Calculated properties

| Crystal | System | Theory | Remark | Result |
|---|---|---|---|---|
| AlN/GaN(0001) heterojunction with an interfacial F interstitial | 2D concentration of 2.85×10¹⁴ atoms per cm² | HSE06 | - | energy relative to the main interface site (as an interstitial, in the interior of GaN) 0.52 eV; energy relative to the main interface site (as an interstitial, in the interface) 0.00 eV; energy relative to the main interface site (as an interstitial, in the interior of AlN) -0.29 eV |
| monoclinic CuAl(001) on a hexagonal K₃P(101̄0) substrate | - | r2SCAN+rVV10 with HSE06 band edges | this method failed a lab check: a barrier's change between two metals on one substrate | electron barrier 0.28 eV; hole barrier 0.60 eV |
| trigonal HfS₂(0001)/cubic HfO₂(111) stack | - | r2SCAN+rVV10 | - | work of separation 0.44 J/m²; shortest distance across 3.27 Å; interface dipole -0.59 eV |
| ML GeSe in contact with Ir(111) | - | r2SCAN+rVV10 with HSE06 band edges | this method failed a lab check: a barrier's change between two contacts, against spectra | electron barrier 0.933 eV; hole barrier 0.938 eV |